| Compound | Symmetry | Case | Functional | Remark | Result |
|---|---|---|---|---|---|
| MgLaAg2(10-10) | P63/mmc | thickness t = 4.2 Å | PBEsol | - | DOS within ~0.2 eV of EF 0.931 states/eV per atom |
| Y3C2(11-20) | R-3m | thickness t = 5.4 Å | r²SCAN | - | DOS within ~0.2 eV of EF 0.311 states/eV per atom |
| CaNi2Cu4(100) | I4/mmm | thickness t = 9.3 Å | HSE06 | - | DOS within ~0.2 eV of EF 0.317 states/eV per atom |
| Y2CuGa(110) | Fm-3m | thickness t = 9.9 Å | r²SCAN | doubtful | DOS within ~0.2 eV of EF 0.673 states/eV per atom |
| PuMn2Si2(100) | I4/mmm | thickness t = 5.7 Å | LDA | - | DOS within ~0.2 eV of EF 2.347 states/eV per atom; spin polarisation in the vicinity of the Fermi level 63.57 %; maximum site-projected spin moment 4.868 μ_B |
| Pd4Au3 | Immm | (001) surface, 9.9 Å film | r2SCAN+D3(BJ)-ATM | - | DOS within ~0.2 eV of EF 1.032 states/eV per atom |
| MgCo5Ga4 | P4/mmm | - | HSE06 | - | DOS within ~0.2 eV of EF 0.181 states/eV per atom |
| Mg2Zn2Al | - | (100) film, about 13 Å thick (on the ordered crystal's own axes), with Pb for the outermost Mg | HISS | doubtful | DOS within ~0.2 eV of EF 0.324 states/eV per atom |
| Y2HfGa2 | P4/mbm | - | v2-sregTM | doubtful | DOS within ~0.2 eV of EF 0.734 states/eV per atom |
| Ta6NbCo6 | R-3m | (10-11) surface, 4.2 Å film | HSE06 | - | DOS within ~0.2 eV of EF 0.506 states/eV per atom; spin polarisation in the vicinity of the Fermi level -15.74 %; maximum site-projected spin moment 1.684 μ_B |
| AgCu4Zn5 | P4/mmm | (101) surface, 11.2 Å film | LDA | - | DOS within ~0.2 eV of EF 0.265 states/eV per atom |
| Hf3N2 | R-3c | - | r²SCAN | - | DOS within ~0.2 eV of EF 0.353 states/eV per atom |
| Ti7Nb3 | - | (100) surface slab, approximately 13 Å thick, indexed in the ordered unit cell, with Ta on the outermost Ti sites | HSE06 | - | DOS within ~0.2 eV of EF 1.145 states/eV per atom |
| NbSn2S6 | C2/m | sheet, 1 layer | rVV10 | - | DOS within ~0.2 eV of EF 0.235 states/eV per atom |
| Co2Pt4Ni3(001) | C2/m | thickness t = 12.8 Å | HSE06 | - | DOS within ~0.2 eV of EF 0.334 states/eV per atom; spin polarisation in the vicinity of the Fermi level -23.78 %; maximum site-projected spin moment 2.341 μ_B |
| Mg5AgSn4(110) | P4/mmm | thickness t = 9.4 Å | HSE06 | doubtful | DOS within ~0.2 eV of EF 0.324 states/eV per atom |